Crystal; Symmetry; System; Functional; Result
Ba2AgTaO5; #63; -; r2SCAN meta-GGA; "density 7.45 g/cm³; energy above competing phases 13 meV/atom; cohesive energy 5.95 eV/atom"
Ag2Hg2GeO5; #5; no spin; r2SCAN+rVV10; "density 8.53 g/cm³; cohesive energy 3.39 eV/atom"
Hg3As4O12Cl2; #148; -; r2SCAN+rVV10; "density 5.59 g/cm³; energy above competing phases 61 meV/atom; cohesive energy 3.53 eV/atom"
AlNbO3; #148; -; r2SCAN meta-GGA; "density 4.85 g/cm³; energy above competing phases 49 meV/atom; cohesive energy 6.61 eV/atom"
LaCo9Si4; I4/mcm; -; r2SCAN meta-GGA; "density 7.49 g/cm³; energy above competing phases -15 meV/atom; cohesive energy 5.04 eV/atom; states at Fermi level 0.39 per eV per atom"
CrRh3O6; #13; -; r2SCAN+U; "density 7.46 g/cm³; energy above competing phases 10 meV/atom"
MoTcBr7; #13; -; r2SCAN+rVV10; "density 4.86 g/cm³; energy above competing phases 8 meV/atom; cohesive energy 3.21 eV/atom"
Nb2MoO7; #12; -; r2SCAN+rVV10; "density 4.84 g/cm³; energy above competing phases 57 meV/atom; cohesive energy 6.59 eV/atom; states at Fermi level 0.11 per eV per atom"
BaAlSn3; #62; -; r2SCAN meta-GGA; "density 5.67 g/cm³; energy above competing phases 74 meV/atom; cohesive energy 3.43 eV/atom; states at Fermi level 0.37 per eV per atom"
K4LiFe3Cl14; #12; -; r2SCAN+U+rVV10; "density 2.45 g/cm³; energy above competing phases 75 meV/atom"
Mg4InPSe4; Cmc21; -; r2SCAN+rVV10; "density 3.56 g/cm³; energy above competing phases 63 meV/atom; cohesive energy 3.61 eV/atom"
Ba6In4NOClF24; Pm; -; r2SCAN meta-GGA; "density 5.38 g/cm³; energy above competing phases 86 meV/atom; cohesive energy 4.64 eV/atom"
Pt3C; #147; -; r2SCAN meta-GGA; "density 17.51 g/cm³; energy above competing phases 66 meV/atom; cohesive energy 6.10 eV/atom; states at Fermi level 1.28 per eV per atom"
V2MoO7; #9; -; r2SCAN+U+rVV10; density 4.89 g/cm³
Ru2InSb5; P4/mmm; -; r2SCAN+rVV10; "density 8.05 g/cm³; energy above competing phases 264 meV/atom; cohesive energy 3.76 eV/atom; states at Fermi level 0.23 per eV per atom"
Y2Cu3As4; #129; -; r2SCAN+rVV10; "density 6.97 g/cm³; energy above competing phases 8 meV/atom; cohesive energy 4.54 eV/atom; states at Fermi level 0.20 per eV per atom"
LaNiMn2N3; #129; -; r2SCAN meta-GGA; "density 6.73 g/cm³; energy above competing phases 97 meV/atom; cohesive energy 4.93 eV/atom; states at Fermi level 0.13 per eV per atom"
V2Au3P3; #59; -; r2SCAN+rVV10; "density 10.76 g/cm³; energy above competing phases 78 meV/atom; cohesive energy 4.41 eV/atom; states at Fermi level 0.31 per eV per atom"
CuInBr4; #147; -; r2SCAN+rVV10; "density 4.97 g/cm³; cohesive energy 2.89 eV/atom"
CoAl2Si; P21/c; -; r2SCAN meta-GGA; "density 4.37 g/cm³; energy above competing phases 52 meV/atom; cohesive energy 4.45 eV/atom; states at Fermi level 0.27 per eV per atom"
BaHgGe2O6; #162; -; r2SCAN meta-GGA; "density 6.56 g/cm³; energy above competing phases 225 meV/atom; cohesive energy 4.40 eV/atom"
ordered Sc0.2Ga0.8N; #156; no spin; r2SCAN meta-GGA; "density 5.68 g/cm³; cohesive energy 4.83 eV/atom; states at Fermi level 0.019 per eV per atom"
Zn3GaN3; #19; -; r2SCAN meta-GGA; "density 6.30 g/cm³; energy above competing phases 44 meV/atom; cohesive energy 3.25 eV/atom"
LaY3H6; R-3m; -; r2SCANh; "density 4.74 g/cm³; energy above competing phases 25 meV/atom"